DFT results

Task: estimate the PBEsol on r2SCAN+rVV10 geometries result for an unsupported 6-cation-layer Hf0.5Zr0.5O2 (101) slab cleaved from the tetragonal P42/nmc phase (indexed on a 3.6 × 3.6 × 5.2 Å cell, Hf and Zr in alternate planes, bare, doped with 1 Ge for Hf per 45 Å² cell, dopants in the second cation layer) (remark: the same calculation in r2SCAN+rVV10 missed its lab check).
Answer: segregation energy from the film's middle (negative if favorable) 0.010 eV per Ge

Q: What does RPBE//rev-vdW-DF2 give for CCCHCHCHCC(a) → CHCHCC(a) + CHCC(a) on the molybdenum (110) surface (remark: not checked against measurements)?
A: The ΔE_rxn (species adsorbed separately) is -0.07 eV.

Q: What does DLPNO-CCSD(T)/CBS//B3LYP-D4 plus ωB97M-V/SMD solvation give for the aqueous cleavage of the Si-O bond of Si(OH)3-OH by NH2OH (by its O) (3 further explicit waters, etchant at 1 mol/L, associative path) (remark: this method missed its lab check; in ωB97M-V/SMD it lies below a neighboring minimum, so is no barrier from that side)?
A: The relative Gibbs energy of TS3 (Si-O scission, 25 °C, separated reactants = 0) is 73.2 kJ/mol.

Q: What does r2SCAN+rVV10 give for MoF6 on fluorinated α-Al2O3(0001) with 15.3 bridging F/nm² (coverage 0.73 per nm², intact)?
A: The surface preparation energy (distortion to the adsorption geometry) is 0.00 eV, the adsorbate deformation energy is 0.00 eV, the interaction energy of adsorbate and substrate frozen in their adsorbed geometries is -0.28 eV and the E_ads,nl (nonlocal dispersion part of the adsorption energy) is -0.21 eV.

Q: What does DFT (r2SCAN) give for LiNbO3 (R3c) (LiNbO3-type structure, in shear on (0001) along [2-1-10], other stresses relaxed) (remark: not checked against measurements)?
A: The critical engineering shear strain at the stress peak is 14.8 %.

Task: estimate the a collision-limit estimate on ωB97M-V//PBE0-D3(BJ) with Lindemann falloff result for the gas-phase reaction Al(CH3CH(CH2)CH3)2Br → Al(CH3CH(CH2)CH3)(CH3CHCH2)Br + CH3 (remark: not checked against measurements).
Answer: decadic logarithm of the maximum rate coefficient in s⁻¹ at 300 °C in 100 Pa of N2 -10.4

Task: estimate the PBEsol + transition-state theory with r2SCAN vibrations result for the Ru adatom on Ru2Al3(001) (Os2Al3-type, Al-terminated) (ideal cut, lowest-energy termination) (remark: the same calculation in r2SCAN missed its lab check on pure metals' adatoms; uses lower magnetic states in which it wasn't relaxed).
Answer: lg D_defect (D in cm²/s, 300 °C) -15.9, log10 of the surface-layer thickness–diffusivity product for mass transport (δD, cm^3 s^-1), 100 °C, at exact stoichiometry -61.2, log10 of the surface-layer thickness–diffusivity product for mass transport (δD, cm^3 s^-1), 300 °C, at exact stoichiometry -43.2 and log10 of the surface-layer thickness–diffusivity product for mass transport (δD, cm^3 s^-1), 400 °C, at exact stoichiometry -38.2

Task: estimate the DFT (PBEsol) result for the band of the rock of CH3 bonded to N (the 3rd highest in wavenumber of 4 such; one mode per cell) at the reacting site after the step N-H* + SiMe3(NMe2) → N-SiMe2(NMe2)* + CH4 on (0001) surface of β-Si3N4 bearing 6.0 NH2 and 6.0 NH per square nanometer (1.5 nm² cell) (remark: not checked against measurements; the product may have lower forms).
Answer: IIR per cell (E ⊥ surface) 0.0 km/mol

Q: What does rev-vdW-DF2//r2SCAN+rVV10 give for the reaction RuCpEt(CO)2 → C9H9O2Ru* + H* (by C-H scission; RuCpEt(CO)2 = dicarbonyl(cyclopentadienyl)(ethyl)ruthenium) at a full inhibitor layer of aniline (bound by aniline → C6H6N* + ½ H2; 1.9 per nm²) on bare (0001) face of ruthenium (1.57 nm² cell) (remark: not checked against measurements)?
A: The reaction energy before product desorption, relative to the separated reactants is -1.55 eV.

Task: estimate the PBEsol ΔSCF on r2SCAN+rVV10 geometries result for an F atom (in C2HF3O2; bonded to C; one of 3 alike) of reacted CF3COOH (inserted into a surface Si-Si bond) on silicon (100) surface in the 2×1 reconstruction with one chlorine atom bonded to each dimer atom (coverage 0.85 per nm²) (remark: not checked against measurements; other products may be lower).
Answer: ΔBE(F 1s) vs. F bonded to C in CF3COOH(g) -1.47 eV

Q: What does r2SCAN+rVV10 give for a single Mo adatom on free-standing monolayer h-BN with one B monovacancy under 6% biaxial tensile strain (where it lands) (remark: this method missed its lab check)?
A: The out-of-plane distance from the centre plane of the sheet is 0.83 angstrom.

Task: estimate the ωB97M-V//ωB97X-D3(BJ) result for the reaction BH2(OH)⁺(g) → BH(OH)⁺(g) + H(g) (remark: not checked against measurements).
Answer: ΔE of dissociation at 0 K 0.34 eV

Q: What does DFT (r2SCAN) give for an O atom (bonded to 2 In and 1 Ga; to 2 In and 2 Ga without the defect; 3.84 Å from the defect) at an O vacancy holding two H (charge +2; as one H on metal and a hydroxyl; the missing O was bonded to 1 In and 2 Ga; nearest metals Ga at 1.8 Å, In at 2.1 Å, Ga at 2.2 Å, In at 3.3 Å and Ga at 3.6 Å) in indium gallium oxide (amorphous, 1 In per 2 Ga) (remark: such values missed their lab check; a learned potential made the glass; the structure isn't a minimum in HSE06)?
A: The ¹⁷O NMR quadrupolar coupling parameter C_Q is 6.33 MHz and the η (EFG) is 0.31.

Q: What does RPBE ΔSCF on r2SCAN+rVV10 geometries give for an O atom (in Cl3MoO; bonded to Mo, and to Al of the surface) of reacted MoOCl4 (split into Cl3MoO (on Al and Ni) and Cl (on Al and Ni)) on bare NiAl(110) (coverage 1.08 per nm²) (remark: its lab check passed, but had no case like this; other products may be lower)?
A: The O 1s core-level binding energy (CLBE, Fermi-level reference, aligned to one measured peak) is 530.14 eV.

Q: What does DFT (r2SCAN) give for a Zn atom (bonded to 4 O; 3.63 Å from the defect) at interstitial H (charge -1; as a hydroxyl; nearest metals Zn at 2.5 Å, Zn at 2.5 Å, Zn at 2.5 Å, Zn at 2.6 Å and Zn at 3.1 Å) in amorphous In-Ga-Zn oxide (In:Ga:Zn = 1:1:4) (remark: such values missed their lab check; a learned potential made the glass; metals trap two of the electrons, and in HSE06 such forms are almost never as stable as charge +1)?
A: The ⁶⁷Zn NMR quadrupolar coupling parameter C_Q is -16.1 MHz and the η (EFG) is 0.87.

Q: What does B3LYP-D4/C-PCM give for the aqueous Si–O cleavage intermediate of Si(OH)3-OSi(OH)3 (cluster model for SiO2) with HCl as the attacking reagent (3 further explicit waters, etchant at 1 mol/L, its parts already together, associative path; at this point: adduct)?
A: The length of the Si–O bond to the leaving group is 1.820 angstrom, the silicon–chlorine distance in the new bond is 2.368 angstrom and the angle between the newly bound group and the leaving group at the reaction center is 179 degrees.

Q: What does r2SCAN on r2SCAN+rVV10 geometries give for a C atom (in C7H7O; bonded to 2 H, O and C) of reacted benzaldehyde (turned into C7H7O (with H from the slab, on Si)) on Si0.5Ge0.5(100)(2×1) surface with one hydrogen atom bonded to each end of every dimer (coverage 0.82 per nm²) (remark: one random arrangement of the alloy; other products may be lower)?
A: The ground-state QTAIM charge of C is 0.53 e, the C Bader charge (core-hole state, incl. hole charge) is -0.58 e and the adsorbate Bader electron gain in the core-hole state (overstates charge transfer) is 0.16.

Q: What does hybrid DFT (HSE06) give for K_i in rutile SnO2 (with the pure elements as reservoirs) (remark: a lower state may be missing; not checked against measurements)?
A: The E_form (EF at midgap) is 3.26 eV, the defect charge state q (EF at midgap) is 1 e and the formation energy at the VBM for charge state +1 is 1.83 eV.

Task: estimate the LAK on r2SCAN geometries result for an O atom (neighbours Zn at 2.02 Å (which has 3 O), In at 2.19 Å (6 O), In at 2.22 Å (5 O), In at 2.24 Å (6 O); 3.19 Å from the defect) at interstitial H (charge -1; as H on metal; nearest metals Zn at 1.6 Å, Ga at 1.8 Å, In at 3.0 Å, Zn at 3.5 Å and In at 3.5 Å) in In-Ga-Zn oxide (amorphous, 2:1:2 metal atomic ratio) (remark: such values missed their lab check; a learned potential made the glass; usually not the lowest form at this charge; includes a lasting rearrangement of the glass).
Answer: ¹⁷O NMR quadrupolar coupling parameter C_Q 1.88 MHz and η (EFG) 0.67

Q: What does rev-vdW-DF2 give for C on S's site in free-standing monolayer SnS (puckered) (remark: such values missed their lab check)?
A: The trap level Et − Ev (-1/0) is 0.95 eV, the trap depth Ec − Et (-1/0) is 0.56 eV and the (0/-1) transition level referenced to vacuum is -3.84 eV.

Q: What does ωB97M-V/SMD//B3LYP-D4 give for the third transition state in the aqueous cleavage of the Ge-F bond of [GeF4-F]⁻ by water (3 further explicit waters, in pure water, associative path; at this point: Ge-F breaks and H transfer)?
A: The Wiberg bond order (WBO) of the germanium–fluorine bond to the leaving group is 0.06, the intrinsic atomic orbital (IAO) charge on the Ge center is 1.89 e and the partial charge on the leaving fluorine from intrinsic atomic orbital analysis is -0.58 e.

Task: estimate the B2GP-PLYP-D3(BJ)//ωB97X-D3(BJ) result for the dipolar dissociation (DD) channel e⁻ + CHCl2Br → Cl⁻ + [CHClBr]⁺ + e⁻ (gas phase) (remark: not checked against measurements).
Answer: thermochemical threshold at 0 K 7.70 eV

Q: What does ωB97M-V//ωB97X-D3(BJ) give for gaseous SnI (name: tin monoiodide) (remark: not checked against measurements)?
A: The vertical IE is 7.06 eV, the adiabatic ionization energy (AIE) is 7.03 eV and the EA_ad is 1.48 eV.

Q: What does DFT (LDA) give for TiO2 (anatase) with mixed substitutional and interstitial Sc doping (3 in place of Ti and 1 interstitial per 16 f.u.) (lowest arrangement found, stress-free, space group P1, the ideal anatase cell's axes a ≤ b) (remark: the same calculation in PBEsol on the r2SCAN+rVV10 structure missed its lab check)?
A: The high-frequency dielectric constant along a is 6.27, the b-axis optical permittivity is 5.99 and the electronic (ion-clamped) permittivity along c is 5.68.